Computed values

We ran r2SCAN on orthorhombic ordered Zr0.5Ti0.5TaGe [#63] and found that its Zr–neighbour distance averaged over the 5 closest atoms is 2.764 Å. We ran r2SCAN on monoclinic ZrAlNb2C3 [#8] and found that its Zr–neighbour distance averaged over the 5 closest atoms is 2.316 Å and its Al–neighbour distance averaged over the 5 closest atoms is 2.192 Å. When monoclinic HfZr5C3O2 [#8] is calculated with r2SCAN, the Zr–neighbour distance averaged over the 5 closest atoms is 2.317 Å and the Hf–neighbour distance averaged over the 5 closest atoms is 2.274 Å. When Zr6C3O2 [C2/m] is calculated with r2SCAN, the Zr–neighbour distance averaged over the 5 closest atoms is 2.315 Å. We ran r2SCAN on HfZr5B3N2 [Cm] and found that its Zr–neighbour distance averaged over the 5 closest atoms is 2.372 Å and its Hf–neighbour distance averaged over the 5 closest atoms is 2.342 Å.